DFT results

Compound & Space group & Case & Functional & Remark & Result \\
\hline
MgCuAl$_{4}$ & C2/m & - & GGA-PBEsol & without LO-TO splitting & maximum zone-center phonon frequency (no LO-TO splitting) 345 cm^-1 \\
ZrTiSi & P4/nmm & - & r²SCAN & - & electron-phonon resistivity at 300 K 39 μΩ cm \\
Zr2InN & R3m & - & vdW-DF2 & - & electronic density of states near the Fermi level (within about 0.2 eV) 0.497 states/eV per atom; Fermi-surface average of v$_{F}$ 3.499 10⁵ m/s \\
ordered Sn$_{0.5}$Ge$_{0.25}$Si$_{0.25}$O$_{2}$ & C2/m & - & rigid-ion Morse (force field) & without LO-TO splitting & maximum zone-center phonon frequency (no LO-TO splitting) 929 cm^-1 \\
Sc$_{5}$N$_{4}$ & R$\bar{3}$m & - & DFT-LDA & - & electronic density of states near the Fermi level (within about 0.2 eV) 0.281 states/eV per atom \\
ordered AgInSe$_{1.5}$S$_{0.5}$ & Pm & uniaxially strained by +1% along [010] & OFR2 & - & atomic volume 27 Å³ per atom \\
ScLi$_{2}$Sb & P4/mmm & keeping the ScAg$_{2}$Sb lattice & GGA-PBEsol & - & average nearest-neighbour interatomic distance 2.887 angstrom; mean Li-site bond distance (CN = 12) 3.027 angstrom \\
NiSn$_{2}$ & Fm$\bar{3}$m & - & r²SCAN+rVV10 & - & atomic volume 20 Å³ per atom \\
Rb4HCl3 & Cmmm & at 4 GPa & r²SCAN & - & lowest zone-center optical phonon frequency (negative if imaginary) 23.98 cm^-1; average high-frequency dielectric constant 2.498; n$_{avg}$ (long-wavelength limit, mean over directions) 1.581 \\
Ti$_{2}$PtRe & P4/mmm & - & HSE & - & computed energy gap 0.0 eV \\
Cu$_{5}$Al$_{3}$ & Cmmm & - & rVV10 & doubtful: it includes the strain energy of another functional's geometry & formation enthalpy -0.2 eV atom⁻¹ \\
Ag4Zn2Ga & Cmmm & - & OFR2 & doubtful: it includes the strain energy of another functional's geometry & formation enthalpy 0.0 eV atom⁻¹ \\